Crystal & Space group & System & Theory & Remark & Result \\
\hline
PtHfS4 & P2/m & +2.4% biaxial strain in (100), no Poisson relaxation & PET-OMat-S+D3(BJ) (machine-learned potential) & - & energy difference ΔE with respect to the unstrained lattice 11.60 meV per atom; ⟨σ_∥⟩ (tension positive) 3.570 GPa \\
Co3Pt2PdO6 & C2/m & +2.4% biaxial strain in (001), no Poisson relaxation & PET-OMat-S (machine-learned potential) & - & energy difference ΔE with respect to the unstrained lattice 13.71 meV per atom; ⟨σ_∥⟩ (tension positive) 8.245 GPa \\
CuAu-ordered GaAlN2 & P-4m2 & +3% uniaxial strain along [001] & DFT-LDA & - & energy difference ΔE with respect to the unstrained lattice 5.319 meV per atom \\
Cu4CaLi & Cmmm & +1.5% equibiaxial strain in (100) & MACE-MPA-0 (machine-learned potential) & - & energy difference ΔE with respect to the unstrained lattice 1.653 meV per atom; ⟨σ_∥⟩ (tension positive) 1.093 GPa \\
SnZrSr2O6 & I4/m & -2.4% equibiaxial strain in (100) & GGA-PBEsol & doubtful & energy difference ΔE with respect to the unstrained lattice 16.66 meV per atom \\
Ca2AuAs & Fm-3m & -3% biaxial strain in the (110) plane & CHGNet 0.3.0 (machine-learned potential) & - & energy difference ΔE with respect to the unstrained lattice 7.562 meV per atom; ⟨σ_∥⟩ (tension positive) -1.732 GPa \\
smithsonite (ZnCO3) & R-3c & -3% biaxial strain in the (10-10) plane & PET-OMat-S (machine-learned potential) & - & energy difference ΔE with respect to the unstrained lattice 11.71 meV per atom; ⟨σ_∥⟩ (tension positive) -6.472 GPa \\
Cu3N & Pm-3m & -3.6% uniaxial strain along [001] & AM05 & - & energy difference ΔE with respect to the unstrained lattice 15.91 meV per atom; stress along the uniaxial loading direction (positive for tension) -11.07 GPa \\
FePtNi2 & Pmm2 & -4.5% biaxial strain in the (001) plane, other dimensions held & EAM (force field) & - & energy difference ΔE with respect to the unstrained lattice 66.18 meV per atom; ⟨σ_∥⟩ (tension positive) -22.50 GPa \\
Ge7C & P3m1 & +1.5% shear deformation between [0001] and [1-100] & MACE-MPA-0 (machine-learned potential) & - & energy difference ΔE with respect to the unstrained lattice 0.435 meV per atom; shear stress τ 0.450 GPa \\
In5Ga2P4As3 & R3m & +2% biaxial strain in the (11-20) plane & PET-OMat-S (machine-learned potential) & - & energy difference ΔE with respect to the unstrained lattice 7.548 meV per atom; ⟨σ_∥⟩ (tension positive) 2.235 GPa \\
4H-germanium & P63/mmc & +2.25% shear deformation between [1-100] and [0001] & GGA-PBEsol & - & energy difference ΔE with respect to the unstrained lattice 1.346 meV per atom; shear stress τ 0.852 GPa \\
CoNi4Si10 & R-3m & +1.2% biaxial strain in the (0001) plane & PET-OMat-S (machine-learned potential) & - & energy difference ΔE with respect to the unstrained lattice 2.582 meV per atom; ⟨σ_∥⟩ (tension positive) 2.636 GPa \\
bismuth nickelate & R3c & -0.8% equibiaxial strain in (0001) & MACE-MPA-0 (machine-learned potential) & doubtful: it relaxed to a cell whose proportions differ from the given one's by over 8% & energy difference ΔE with respect to the unstrained lattice 1.344 meV per atom; ⟨σ_∥⟩ (tension positive) -2.060 GPa \\
Zn2AsBr & R3m & +0.75% shear strain between [0001] and [1-100] & AM05 & - & energy difference ΔE with respect to the unstrained lattice 0.058 meV per atom; shear stress τ 0.023 GPa \\
ZnHgBa2O4 & P2 & +1.5% equibiaxial strain in (100) & GGA-PBE & - & energy difference ΔE with respect to the unstrained lattice 2.338 meV per atom; ⟨σ_∥⟩ (tension positive) 1.423 GPa \\
CaMg2PBi & P3m1 & +3.6% equibiaxial strain in (11-20) & GGA-PBEsol & - & energy difference ΔE with respect to the unstrained lattice 16.09 meV per atom; ⟨σ_∥⟩ (tension positive) 2.733 GPa \\
orthorhombic barium titanate & - & +3% [100] uniaxial strain & rigid-ion Morse (force field) & doubtful & energy difference ΔE with respect to the unstrained lattice 4.397 meV per atom; stress along the uniaxial loading direction (positive for tension) 3.554 GPa \\
NiPtRu2 & P3m1 & -1.5% equibiaxial strain in (0001) & PET-OMAD-S (machine-learned potential) & - & energy difference ΔE with respect to the unstrained lattice 10.51 meV per atom; ⟨σ_∥⟩ (tension positive) -8.831 GPa \\
Bi2Rb & Fd-3m & -1% equibiaxial strain in (001) & revPBE & - & energy difference ΔE with respect to the unstrained lattice 0.323 meV per atom; ⟨σ_∥⟩ (tension positive) -0.134 GPa \\
ordered Hf0.625Ti0.375N & C2/m & +1.8% shear deformation between [010] and [001] & MACE-MPA-0 (machine-learned potential) & - & energy difference ΔE with respect to the unstrained lattice 1.422 meV per atom; shear stress τ 2.311 GPa \\
YSiGeNbS8 & I-4m2 & -2% equibiaxial strain in (001) & DFT-LDA & - & energy difference ΔE with respect to the unstrained lattice 8.734 meV per atom; ⟨σ_∥⟩ (tension positive) -3.369 GPa \\
ordered W0.75Mo0.25Si2 & C2/m & +1.5% [010] uniaxial strain & MACE-MPA-0 (machine-learned potential) & - & energy difference ΔE with respect to the unstrained lattice 4.237 meV per atom; stress along the uniaxial loading direction (positive for tension) 6.676 GPa \\
Nb3ZrSi2Ge2 & Pmm2 & -0.8% equibiaxial strain in (001) & GGA-PBEsol & doubtful & energy difference ΔE with respect to the unstrained lattice 2.392 meV per atom \\
AlBNAs & P-6m2 & +1% equibiaxial strain in (0001) & PET-OMat-S+D3(BJ) (machine-learned potential) & - & energy difference ΔE with respect to the unstrained lattice 4.893 meV per atom; ⟨σ_∥⟩ (tension positive) 4.986 GPa \\
Sn2Ge3SSe4 & Cm & +1% equibiaxial strain in (001) & GGA-PBEsol & - & energy difference ΔE with respect to the unstrained lattice 1.462 meV per atom; ⟨σ_∥⟩ (tension positive) 1.020 GPa \\
PtSeS & P3m1 & +3% biaxial strain in (0001), no Poisson relaxation & r2SCAN+D3(BJ) & - & energy difference ΔE with respect to the unstrained lattice 26.16 meV per atom; ⟨σ_∥⟩ (tension positive) 6.698 GPa \\
stishovite (silica) & P42/mnm & +1.5% shear deformation between [110] and [001] & BKS (force field) & - & energy difference ΔE with respect to the unstrained lattice 1.473 meV per atom; shear stress τ 4.130 GPa \\
In3AsSb2 & Imm2 & +1.5% axial strain along [100] at fixed cross-section & GGA-PBEsol & - & energy difference ΔE with respect to the unstrained lattice 1.658 meV per atom; stress along the uniaxial loading direction (positive for tension) 1.104 GPa \\
In3GaTe3Se & Immm & +2.4% uniaxial strain along [100] & GGA-PBEsol & doubtful & energy difference ΔE with respect to the unstrained lattice 4.361 meV per atom \\
ordered InP0.5As0.5 & P-4m2 & +2.4% shear deformation between [110] and [001] & PET-OMAD-S (machine-learned potential) & - & energy difference ΔE with respect to the unstrained lattice 1.865 meV per atom; shear stress τ 0.912 GPa \\
ZrHf2S6 & P-3m1 & +3% shear deformation between [11-20] and [1-100] & CHGNet 0.3.0+D3(BJ) (machine-learned potential) & - & energy difference ΔE with respect to the unstrained lattice 1.547 meV per atom; shear stress τ 0.762 GPa \\